Computed values

α-cristobalite SiO<sub>2</sub>(101) surface with 4.9 single silanol groups per nm², band of the Si-O stretch of OH bonded to Si (mixed with the bend of OH bonded to Si; motion of the slab's own bonds; 4 modes per cell) at the reacting site before the step O-H* + SiH2I2 → O-SiH2I* + HI, A<sub>cell</sub> = 1.6 nm²
functional: PBEsol
remark: not checked against measurements; rough, from few k-points
infrared band strength per cell, summed over the two in-plane axes: 610 km/mol

β-phase Si<sub>3</sub>N<sub>4</sub> (0001) surface with areal densities of 6.0 NH<sub>2</sub>/nm² and 6.0 NH/nm², band of the wag of NH2 bonded to two Si (one mode per cell) at the reacting site after the step N-H* + MoF6 → N-MoF5* + HF, A<sub>cell</sub> = 1.5 nm²
functional: PBEsol
remark: not checked against measurements; the product may have lower forms; rough, from few k-points
infrared band strength per cell, summed over the two in-plane axes: 230 km/mol

clean Si(001)-2×1, band of the rock of GeH3 bonded to Ge (2 modes per cell) at the reacting site after the step GeH4(g) → GeH3* + H* (at neighbouring atoms of two dimers in one row (bare Si and bare Ge)), 2.4 nm² cell
functional: PBEsol
remark: not checked against measurements; the product may have lower forms
IR intensity per cell with the field normal to the surface: 0.2 km/mol

Ge(111)–H surface, band of the wag of AsH2 bonded to Ge (one mode per cell) at the reacting site after the step AsH3(g) + H* → AsH2* + H2(g) (at a surface Ge atom), A<sub>cell</sub> = 1.2 nm²
functional: rev-vdW-DF2
remark: not checked against measurements; the product may have lower forms
IR intensity per cell with the field normal to the surface: 2.6 km/mol